At the PBEsol level, SrAu2SnSeS3 in P1 (remark: doubtful: the cell and its end members may not have kept one structure) shows a mixing energy relative to SrAu2SnSe4 and SrAu2SnS4 in the I222 structure of 2.359 meV per atom. At the PBEsol level, SrAu2SnSe3S in P1 (remark: doubtful: the cell and its end members may not have kept one structure) shows a mixing energy relative to SrAu2SnSe4 and SrAu2SnS4 in the I222 structure of 1.323 meV per atom.